DFT results

formula, space group, theory, real dielectric function ε1(633 nm), imaginary part of the dielectric function at 633 nm
NdMgCu4, F-43m, r²SCAN, -9.7, 17
tetragonal GaScZr, I4mm, r²SCAN, -2.6, 20
monoclinic AgCa2Pd, P2_1/m, r²SCAN, -10, 12
orthorhombic ordered In0.75Ga0.25, Imm2, r²SCAN, -44, 14
tetragonal BaMg2PtZn, I4mm, r²SCAN, -11, 10
BaNiZn3, Pm-3m, r²SCAN, 17, 17
orthorhombic Ca2Ga3Pd4, Cmce, r²SCAN, -8.8, 14
tetragonal In5IrLa, P4/mmm, r²SCAN, -1.4, 22
LaY3B24, Cmmm, r²SCAN, 0.96, 1.3
orthorhombic Au4Y3Zn2, Amm2, r²SCAN, 2.4, 15
NdIrSi3, I4mm, r²SCAN, 1.4, 25
CsInH, R-3m, r2SCAN+rVV10, 4.5, 7.1
CuAg2Zn8, C2/m, r²SCAN, -24, 22
TiCoRuSn, F-43m, r²SCAN, 20, 11
tetragonal IrLiSb, P4/nmm, r²SCAN, 6.9, 18
cubic IrSbSc, F-43m, r²SCAN, 9.1, 2.3
hexagonal GeMg2Ni, P6_3/mmc, r²SCAN, 9.5, 21
tetragonal CaPt2Zn2, I4/mmm, r²SCAN, -10, 17
cubic TeZr7, Fm-3m, r²SCAN, -3.1, 21
La6As3P2Se, C2/m, r2SCAN+rVV10, 9.1, 7.3
Mg4Ag15Ga, P4/mmm, r²SCAN, -15, 3.4
hexagonal Ag2BaZn3, P6/mmm, r²SCAN, -13, 14
cubic La6NOSi2, Fm-3m, r²SCAN, 2.1, 15
tetragonal MoTi2, I4/mmm, r²SCAN, 1.1, 27
B11 CuTi, -, r²SCAN, 2.8, 32
orthorhombic FeNi2, Immm, r²SCAN, -8.7, 30
tetragonal Co2IrNb, P4/mmm, r²SCAN, 12, 51
orthorhombic In6La5Sr, Immm, r²SCAN, -4.6, 25
tetragonal Au3Ba4Bi, I4/mmm, r²SCAN, -1.2, 15
tetragonal Cu3Pd4Y, P4/mmm, r²SCAN, 3.1, 27
Sc2Cu4Zn5, Fmmm, r²SCAN, -10, 19
rhombohedral As3Se4TeY8, R-3m, r2SCAN+rVV10, 0.90, 1.8